First-principles data

| crystal | symmetry | system | functional | remark | surface energy [J/m²] |
|---|---|---|---|---|---|
| Mg2IrZn2 | C2/c | (001) surface, 9.9 Å film | HSE06 hybrid DFT | doubtful: it includes the strain energy of another functional's geometry | 1.21 |
| tetragonal CaMgBi | #139 | (1 0 0) facet, thickness t = 6.8 Å | GGA-PBEsol | - | 0.81 |
| orthorhombic Pd₂Al | #62 | (1 0 0) facet, thickness t = 10.8 Å | PET-OMat-S (machine-learned potential) | - | 1.52 |
| tetragonal TaWMoSi₆ | #107 | (1 1 0) facet, thickness t = 9.1 Å | r2SCAN+SOC | doubtful: it includes the strain energy of another functional's geometry | 2.30 |
| CsYbI3 | Pnma | (001) surface, 8.3 Å film | GGA-PBEsol | - | 0.17 |
| MgAg2GeSe4 | I-4 | (100) surface, 8.9 Å film | DFT-LDA | doubtful: it includes the strain energy of another functional's geometry | 0.67 |
| monoclinic Ga₂AlP₃ | #9 | (0 1 0) facet, thickness t = 5.8 Å | PET-MAD-S 1.6 (machine-learned potential) | - | 1.01 |
| YbPdZn | Pnma | (001) surface, 15.6 Å film | r2SCAN meta-GGA | - | 1.24 |
| K2AgAuTe2 | P-6m2 | (11-20) surface, 9.4 Å film | WC | doubtful: it includes the strain energy of another functional's geometry | 0.42 |
| monoclinic ordered Cd₀.₂₅Hg₀.₂₅Zn₀.₅Te | #8 | (0 1 0) facet, thickness t = 11.1 Å | r2SCAN meta-GGA | - | 0.20 |
| tetragonal LiSrBi | #129 | (1 0 0) facet, thickness t = 7.2 Å | PET-OMAD-S (machine-learned potential) | - | 0.72 |
| Mg4Ag5Bi | P4/mmm | (110) surface, 7.1 Å film | r2SCAN meta-GGA | - | 0.73 |
| trigonal Zr₃Ta₂AlC₂ | #156 | (112̄0) facet, thickness t = 7.9 Å | HSE06 hybrid DFT | doubtful: it includes the strain energy of another functional's geometry | 2.41 |
| Co4Pt3Pd2Ni | P4/mmm | (110) surface, 5.6 Å film | GGA-PBEsol | - | 2.45 |
| monoclinic RuPS | #14 | (0 0 1) facet, thickness t = 10.8 Å | PET-OMAD-S (machine-learned potential) | - | 1.01 |
| TlAuI6 | C2/m | (100) surface, 21.6 Å film | r2SCAN+SOC | doubtful: it includes the strain energy of another functional's geometry | 0.15 |
| tetragonal CoNi₅ | #123 | (1 0 1) facet, thickness t = 7.1 Å | EAM (force field) | - | 2.08 |
| orthorhombic BeZnTe₂ | #26 | (0 1 0) facet, thickness t = 21.4 Å | GGA-PBEsol | - | 0.36 |
| monoclinic ScInZnSe₃ | #11 | (0 1 0) facet, thickness t = 7.7 Å | r2SCAN meta-GGA | - | 0.43 |
| tetragonal Zr₅Ag | #123 | (1 0 1) facet, thickness t = 12.2 Å | GGA-PBEsol | - | 1.86 |
| tetragonal Nb₄Ir₅Zn | #123 | (1 0 1) facet, thickness t = 8.5 Å | r2SCAN+SOC | doubtful: it includes the strain energy of another functional's geometry | 2.82 |
| cubic YAg₂Al | #225 | (1 1 0) facet, thickness t = 4.8 Å | HISS | doubtful: it includes the strain energy of another functional's geometry | 1.07 |
| LiI | Fm-3m | (110) surface, 6.3 Å film | HSE06 hybrid DFT | - | 0.22 |
| ScHf2Rh4Zn | R-3m | (10-10) surface, 5.2 Å film | r2SCAN meta-GGA | - | 2.03 |
| monoclinic SrWGaO₅ | #15 | (1 1 0) facet, thickness t = 10.3 Å | r2SCAN meta-GGA | - | 0.88 |
| orthorhombic CaPdBi | #62 | (1 0 0) facet, thickness t = 14.8 Å | r2SCAN meta-GGA | - | 0.88 |
| monoclinic Ti₂Mo₃ | #12 | (1 0 0) facet, thickness t = 19.0 Å | r2SCAN+rVV10 | doubtful: it includes the strain energy of another functional's geometry | 2.68 |
| rhombohedral RuCo₃Ni₃ | #160 | (112̄0) facet, thickness t = 5.0 Å | SevenNet-0 (machine-learned potential) | - | 2.31 |
| tetragonal LaRuGe | #129 | (1 0 0) facet, thickness t = 4.3 Å | HISS | doubtful: it includes the strain energy of another functional's geometry | 1.36 |
| orthorhombic Cd₃Se₂Te | #43 | (0 1 0) facet, thickness t = 6.6 Å | HSE06 hybrid DFT | - | 0.29 |
| monoclinic La₅Ir₂ | #15 | (0 0 1) facet, thickness t = 10.9 Å | r2SCAN meta-GGA | - | 0.95 |
| tetragonal Mn₂Ge | #139 | (0 0 1) facet, thickness t = 12.3 Å | MACE-MPA-0 (machine-learned potential) | - | 0.90 |